HfZr2TiO8 (space group C222), uniaxial strain ε = -1% along [100]
functional: r2SCAN
first-shell Hf bond distance (max.): 2.079 Å
avg. transverse strain ε_T: 0.417 %

HfSSe (space group P21/m), uniaxial strain ε = -1.6% along [001]
functional: PBE+D3(BJ)
first-shell Hf bond distance (max.): 2.674 Å
avg. transverse strain ε_T: 0.292 %

ZrHf2NbN4 (space group Cmmm), +1.2% uniaxial strain along [010]
functional: PBEsol
first-shell Hf bond distance (max.): 2.268 Å
avg. transverse strain ε_T: -0.179 %

HfZrO4 (space group Pc), at 4.5 GPa
functional: PBE
first-shell Hf bond distance (max.): 2.237 Å
volume change: -2.487 %

HfTaMoSi6 (space group P2), +2.4% (100) biaxial strain
functional: PBEsol
first-shell Hf bond distance (max.): 2.869 Å
out-of-plane strain normal to (100): -0.981 %

CaHfCo5Ni5 (space group Cmm2), -3.6% uniaxial strain along [010]
functional: LDA
first-shell Hf bond distance (max.): 3.031 Å
avg. transverse strain ε_T: 1.205 %

HfSiC2 (space group Cm), -3% (001) biaxial strain
functional: LDA
first-shell Hf bond distance (max.): 2.376 Å
out-of-plane strain normal to (001): 1.848 %

HfPtSe4 (space group P2/m), -1.5% biaxial strain in the (100) plane
functional: PBE+D3(BJ)
first-shell Hf bond distance (max.): 2.660 Å
out-of-plane strain normal to (100): 1.329 %